Q: What does r2SCAN give for AgAuF3 [#59]?
A: The hole mass (along c) is 0.12 m_e, the hole mass (along b) is 2.0 m_e and the hole mass (along a) is 41 m_e.

Q: What does r2SCAN+rVV10 give for CaLaTe2 [#166]?
A: The elastic constant (C11) is 84.8 GPa, the elastic constant (C12) is 25.5 GPa, the elastic constant (C13) is 39.6 GPa, the elastic constant (C33) is 72.0 GPa, the elastic constant (C44) is 42.8 GPa and the elastic constant (C14) is 19.0 GPa.

Task: estimate the HSE06 result for Sr3CrO5 [#140].
Answer: theoretical band gap 3.31 eV

Task: estimate the r2SCAN result for MgPd6In [#187].
Answer: field gradient Vzz (Mg) -0.07 ×10²¹ V/m², field gradient's asymmetry (Mg) 0.00, quadrupole coupling size (Mg) 0.360 MHz, highest NQR line (Mg) 0.108 MHz and field gradient Vzz (In) -0.01 ×10²¹ V/m²

Q: What does r2SCAN+rVV10 give for CsAmPS4 [P21/m]?
A: The mean electron effective mass is 0.67 electron masses.

Task: estimate the r2SCAN result for Sc2Rh [#227].
Answer: states at the Fermi level per eV per atom of its element (Sc 3d) 1.11 and states at the Fermi level per eV per atom of its element (Rh 4d) 0.18

Q: What does r2SCAN give for Hf4AuAlC2 [P-6m2]?
A: The permittivity at 633 nm (ε1) is 0.79 and the permittivity at 633 nm (ε2) is 12.

Task: estimate the r2SCAN result for Mg4PtZn [#216] (remark: metallic, and in good metals electrons carry most of the heat).
Answer: bulk over shear modulus 2.10, longitudinal sound speed 4.14 km/s, transverse sound speed 2.24 km/s, mean sound speed 2.50 km/s, Debye temperature 279 K and minimum lattice thermal conductivity 0.68 W/(m K)

Q: What does r2SCAN+rVV10 give for Ba3P2S8 [R-3m]?
A: The mean Bader charge (Ba) is 1.54 e, the mean Bader charge (P) is 1.77 e and the mean Bader charge (S) is -1.02 e.

Q: What does r2SCAN+rVV10 give for K3AlP2 [#2]?
A: The elastic constant (C11) is 35.5 GPa, the elastic constant (C12) is 12.8 GPa, the elastic constant (C13) is 14.4 GPa, the elastic constant (C22) is 35.8 GPa, the elastic constant (C23) is 17.5 GPa and the elastic constant (C33) is 41.0 GPa.

Q: What does r2SCAN give for calcium pyrotantalate [#4]?
A: The electron density of states mass is 1.7 m_e, the effective density of conduction states at 300 K is 5.6e+19 per cm³, the distance to the next conduction band is 0.10 eV, the hole mass is 5.0 m_e, the hole density of states mass is 4.3 m_e and the effective density of valence states at 300 K is 2.3e+20 per cm³.

Task: estimate the r2SCAN result for Ti6CO2N3 [#12].
Answer: absorption of a small sphere in water (400 to 700 nm) 40 μm²/μm³ and absorption of a small sphere in water (700 to 1350 nm) 3.5 μm²/μm³

Q: What does r2SCAN+rVV10 give for MnAuSe2 [#72]?
A: The states at the Fermi level is 0.080 per eV per atom.

Task: estimate the r2SCAN result for Rb2Ca2UO6 [#12].
Answer: mean Bader basin volume (Rb) 25.7 Å³, mean Bader basin volume (Ca) 12.2 Å³, mean Bader basin volume (U) 14.5 Å³ and mean Bader basin volume (O) 17.4 Å³

Q: What does r2SCAN+rVV10 give for LaI2F [#194]?
A: The bulk modulus is 27 GPa.

Task: estimate the r2SCAN+rVV10 result for KCu2Br2Cl [#63].
Answer: electron mass (along a) 0.36 m_e, electron mass (along b) 0.36 m_e and electron mass (along c) 0.41 m_e

Task: estimate the r2SCAN result for MnCo3Sb12 [#148].
Answer: states at the Fermi level 0.18 per eV per atom

Q: What does r2SCAN give for VPt6In [#123]?
A: The theoretical band gap with spin-orbit coupling is 0.00 eV.

Q: What does r2SCAN give for α-zinc molybdenum oxide?
A: The distance to the next valence band is 0.01 eV.

Task: estimate the r2SCAN result for UAm2N4 [Pbam].
Answer: states at Fermi level with spin-orbit coupling 0.95 per eV per atom

Q: What does r2SCAN+rVV10 give for Sr2AgSb2 [#12]?
A: The reflectance (450 nm) is 42 %, the reflectance (550 nm) is 45 %, the reflectance (633 nm) is 44 % and the reflectance (650 nm) is 43 %.

Q: What does r2SCAN give for Ce2AuP2O [P-1]?
A: The gap slope with pressure is -33.8 meV/GPa, the theoretical gap slope with log volume is 2.76 eV, the theoretical least direct gap slope with log volume is 2.50 eV, the log moment slope with log volume is 0.23 and the hydrostatic bulk modulus is 81.7 GPa.

Q: What does r2SCAN give for La6PtGa2 [P-62m]?
A: The permittivity at 633 nm (ε1) is -7.2 and the permittivity at 633 nm (ε2) is 20.

Q: What does r2SCAN give for calcium tetrafluoroberyllate [#88]?
A: The theoretical band gap is 9.06 eV.